First-principles data

Compound; Symmetry; Method; Remark; Vacancy resistivity per at.% of Si in excess of stoichiometry, dilute limit, for vacant Ca sites [μΩ·cm]
calcium silicide (CaSi); Cmcm; PBEsol + defect scattering theory; "not checked against measurements; this defect holds the excess only below a site fraction of about 7e-10 at 400 °C"; 55.4